DFT results

crystal	space group	case	theory	result
HgTe2	P-421m	-	r2SCAN+rVV10	computed band gap 0.67 eV
NaBiO3	R3c	-	HSE06	energy of formation -1.04 eV/atom
V3PtN	Pm-3m	-	r2SCAN	share of sunlight that a flat surface absorbs 40 %; transmittance of daylight through a film 10 nm thick 18 %; plasmonic quality −ε1/ε2 at 633 nm 0.04; reflectance at 633 nm 60 %; mean ε2 of the transitions between bands from 800 to 2500 nm 46.8; mean absorption of a small sphere in water from 700 to 1350 nm 3.4 μm² per μm³
hexagonal perovskite rubidium magnesium hydride	P6_3/mmc	-	r2SCAN	density 2.62 g/cm³; energy above competing phases -13 meV/atom; cohesive energy 2.23 eV/atom
TiP-type hafnium phosphide	P6_3/mmc	spin-orbit: if heavy	the bands' velocities (r2SCAN, with PBEsol's spin-orbit correction)	plasma energy in r2SCAN, with any correction for spin-orbit coupling 3.04 eV
Ruddlesden-Popper dicalcium manganate	I4_1/acd	-	PBEsol+U, of the electrons alone, at long wavelengths	birefringence 0.173; refractive index 2.468
orthorhombic Cr3Fe2O12	Pbcn	-	r2SCAN+U	energy of formation -1.62 eV/atom
orthorhombic As2BaBe8P4	Immm	-	r2SCAN+rVV10	density 3.52 g/cm³; energy above competing phases 36 meV/atom; cohesive energy 4.02 eV/atom; states at Fermi level 0.04 per eV per atom
LiTl2MoF6	Fm-3m	-	r2SCAN+U	shear modulus 18 GPa; Young's modulus 49 GPa
hexagonal AlV3Zr2	P6_3/mmc	-	r2SCAN	density 5.72 g/cm³; energy above competing phases 50 meV/atom; cohesive energy 4.98 eV/atom; states at Fermi level 0.95 per eV per atom
monoclinic Bi3F9O6Y4	Pc	-	HSE06	computed band gap 4.61 eV
monoclinic CrN5OP2Si	Cm	(100) facet	r2SCAN	surface energy 0.72 J/m2
trigonal GeInS	P3m1	-	r2SCAN+rVV10	density 4.64 g/cm³; energy above competing phases 131 meV/atom; cohesive energy 3.61 eV/atom
orthorhombic AlNbZr2	Cmcm	(001) facet	r2SCAN	surface energy 1.92 J/m2
Nb3WO5	Amm2	-	r2SCAN	density 8.27 g/cm³; energy above competing phases 237 meV/atom; cohesive energy 6.74 eV/atom; states at Fermi level 0.24 per eV per atom
monoclinic GeTe2Tl	P2_1/c	-	r2SCAN	net moment 0.00 μB/atom